First-principles data

Task: estimate the PBEsol result for a (10-11) film of Fe3AlGe (about 8 Å thick (on the ordered crystal's own axes), with Ga for the outermost Al).
Answer: WF 4.58 eV

Task: estimate the PBEsol result for the (110) surface of Nb₂WCrC₂ in P4mm (t_film = 4.4 Å).
Answer: WF 4.36 eV

Q: What does PBEsol+D3 give for Al₂Ga₄Te₃S₃ in Cm?
A: The conduction-band effective mass is 0.28 m_e.

Task: estimate the RS-DDH+SOC result for a neutral Te-site vacancy in MgCd₂S₂Te in P3m1 (simulation box of 24 atoms).
Answer: calculated largest energy gap near the Fermi level 1.680 eV and calculated gap between the highest occupied and lowest unoccupied levels 1.680 eV

Q: What does AM05 give for Ba3SeO6 in R-3?
A: The calculated largest energy gap near the Fermi level is 2.824 eV and the calculated gap between the highest occupied and lowest unoccupied levels is 2.824 eV.

Task: estimate the PBEsol result for a neutral Mo antisite on the Te site (site 3 of 3) in W₃MoS₅Te₃ in Cm (simulation box of 24 atoms).
Answer: total magnetic moment per cell 2 μB and max. atomic spin moment ms 1.958 μB

Q: What does PET-MAD-S 1.6 (machine-learned potential) give for the (001) surface of aluminum orthovanadate in C2/m (t_film = 6.0 Å)?
A: The E_surf is 0.54 J/m².

Task: estimate the PBEsol result for Ru substituting for Lu in M-type LuTaO4 in C2/c (1 in 4).
Answer: total magnetic moment per cell 1 μB and max. atomic spin moment ms 0.685 μB

Task: estimate the PET-OMat-S (machine-learned potential) result for Ga2AlNP2 in I-4m2.
Answer: G_Hill 57.36 GPa, VRH-averaged elastic modulus E 143.3 GPa, C11 186.1 GPa, C12 35.30 GPa, C13 67.61 GPa and C33 144.3 GPa

Q: What does LDA give for Pt₃Ir₂Co in Cmmm?
A: The calculated electronic band gap is 0.00 eV.

Q: What does r²SCAN give for a neutral As vacancy (site 3 of 5) in In2Ga4PAs5 in Cm (36-atom cell)?
A: The average outward displacement of the defect's nearest neighbors is -0.128 angstrom and the max. displacement of host atoms is 0.508 angstrom.

Task: estimate the PBEsol result for a sheet of Hf3SSe2Te3.
Answer: lattice parameter a 6.538 angstrom and thickness between the outermost atoms 3.359 angstrom

Q: What does LDA give for a Ce atom occupying a Ca lattice site in cubic monocalcium silicate perovskite in Pm3̄m (1/8 substitution) (remark: doubtful: it includes the strain energy of another functional's geometry)?
A: The substitution energy E_sub is 2.72 eV.

Task: estimate the PBEsol result for the (112̄0) surface of MgLa₂SnO₆ in R3̄ (t_film = 5.7 Å).
Answer: calculated direct band gap 2.821 eV

Task: estimate the SOGGA result for the (100) surface of CdHg₄S₂Se₃ in Imm2 (t_film = 8.5 Å) (remark: doubtful: it includes the strain energy of another functional's geometry).
Answer: E_surf 0.23 J/m²

Task: estimate the PBEsol result for a neutral Ta antisite on the Pd site in Ta₂Pd in Fmmm (27-atom cell, Ta-rich growth conditions).
Answer: defect formation enthalpy ΔHf 1.06 eV